DFT results

RPA+rSE@PBEsol//r2SCAN+rVV10 predicts that acetylacetone (enol) adsorbed on amorphous SiO2 with 4.1 OH per nm² (adsorbed without dissociation, 0.69/nm²) (remark: the same calculation in CCSD(T)-corrected RPA+rSE missed its lab check; one small patch, and a learned potential made the glass; the surface is metastable, as it has a lower form) has a ΔE$_{ads}$ (negative means binding) of -1.10 eV.
CCSD(T)-corrected RPA+rSE//r2SCAN+rVV10 predicts that GaMe3 adsorbed on Si(100)-(2×1), with one OH and one H on each dimer, and every OH on the same side of the row (adsorbed without dissociation, 0.85/nm²) (remark: not checked against measurements) has a ΔE$_{ads}$ (negative means binding) of -0.87 eV.
HSE06-D3//r2SCAN+rVV10 gives adsorption system of GeH$_4$ on hydroxylated HfO$_2$($\bar{1}$11) (monoclinic phase), 2.3 terminal and 2.3 bridging OH nm^-2 (adsorbed without dissociation, 0.76/nm²) (remark: not checked against measurements) a ΔE$_{ads}$ (negative means binding) of -0.53 eV.
optB88-vdW//rev-vdW-DF2 predicts that NH$_3$(ads) on CO-precovered Mo(110) with a CO areal density of 12.5 × 10^14 cm⁻² (simulation cell of 1.12 nm² in the surface plane) (remark: the same calculation in rev-vdW-DF2 missed its lab check on clean surfaces) has a binding energy to the surface (negative if bound) of -0.84 eV and a ΔΔE_ads vs. clean surface (positive = weaker binding) of 0.27 eV.
RPBE//rev-vdW-DF2 gives CH$_3$CH(CH$_3$)NC(CH$_3$)NC(CH$_3$)CH$_3$ on δ-Ni$_2$Si(100), Ni-terminated, in the b < a < c axis setting (remark: the same calculation in rev-vdW-DF2 missed its lab check) a binding energy to the surface (negative if bound) of -0.60 eV and a reaction energy to form it from the gases CH$_4$, NH$_3$ and H$_2$ of 8.71 eV.
rev-vdW-DF2 predicts that atomic F on F-precovered Ir(111) (11.6 F/nm²) (simulation cell of 1.03 nm² in the surface plane) (remark: this method missed its lab check on clean surfaces) has a binding energy to the surface (negative if bound) of -3.54 eV and a ΔΔE_ads vs. clean surface (positive = weaker binding) of 0.10 eV.
r2SCAN+rVV10 gives SiCl$_4$ adsorbed on the (10$\bar{1}$0) face of β-Si$_3$N$_4$ carrying 4.5 × 10¹⁴ cm⁻² NH$_2$ and 4.5 × 10¹⁴ cm⁻² NH (adsorbed without dissociation, 0.76/nm²) (remark: not checked against measurements) a ΔE$_{ads}$ (negative means binding) of -0.84 eV.
rev-vdW-DF2 gives CoCp2 adsorbed on Co/Si-terminated CoSi(100) precovered with 20.5 Co per nm² (1.56 nm² cell) (remark: this method missed its lab check on clean surfaces; it may split as it lands) a binding energy to the surface (negative if bound) of -1.78 eV and a ΔΔE_ads vs. clean surface (positive = weaker binding) of -0.35 eV.
HSE06-D3//r2SCAN+rVV10 gives adsorbed ClF$_3$ on clean anatase-TiO$_2$(101) (adsorbed without dissociation, 0.86/nm²) (remark: not checked against measurements; at best metastable, as a reacted form is lower in r2SCAN+rVV10) a ΔE$_{ads}$ (negative means binding) of -0.79 eV.
HSE06-D3//r2SCAN+rVV10 gives AlMe2Cl adsorbed on GaAs(100)-(2×2), ending in As dimers with one H each (adsorbed without dissociation, 0.78/nm²) (remark: not checked against measurements; counts from the monomer, though the vapour can be largely dimers) a ΔE$_{ads}$ (negative means binding) of -1.36 eV.
ωB97M-V//r2SCAN+rVV10 gives SiF$_4$ on amorphous Al$_2$O$_3$ with fluorine at 7.2 per nm² (adsorbed without dissociation, 0.90/nm²) (remark: not checked against measurements; one small patch, and a learned potential made the glass; the surface is metastable, as it has a lower form; at best metastable, as a reacted form is lower in r2SCAN+rVV10; a bond of the surface opens) a ΔE$_{ads}$ (negative means binding) of -1.07 eV.
vdW-DF2 predicts that Si(OEt)4 adsorbed on TiN(111), with a full layer of NH in the places of the next N (adsorbed without dissociation, 0.68/nm²) (remark: not checked against measurements; an idealized termination) has a ΔE$_{ads}$ (negative means binding) of -0.78 eV.
rev-vdW-DF2//r2SCAN+rVV10 predicts that N2 adsorbed on bare amorphous InGaZnO4 (coverage 0.86 per nm², intact) (remark: not checked against measurements; one small patch, and a learned potential made the glass) has a ΔE$_{ads}$ (negative means binding) of -0.27 eV.
r2SCAN+rVV10//rev-vdW-DF2 predicts that O3 adsorbed on Rh(111) precovered with 6.0 Cl per nm² (1.01 nm² cell) (remark: the same calculation in rev-vdW-DF2 missed its lab check on clean surfaces; an adsorbed state may be short-lived; it may split as it lands; the slab's lower magnetic state isn't used) has a binding energy to the surface (negative if bound) of -2.48 eV.
rev-vdW-DF2 gives PhEt adsorbed on bare Cu(111) (adsorbed without dissociation, 0.67/nm²) (remark: the same calculation in r2SCAN+rVV10 missed its lab check) a ΔE$_{ads}$ (negative means binding) of -0.76 eV.
RPBE//rev-vdW-DF2 gives Si$_2$H$_6$ adsorbed on Ru(0001) with an Si precoverage of 11.8 nm⁻² (simulation cell of 1.02 nm² in the surface plane) (remark: the same calculation in rev-vdW-DF2 missed its lab check on clean surfaces; the layer has a lower arrangement that the search missed) a binding energy to the surface (negative if bound) of 0.22 eV.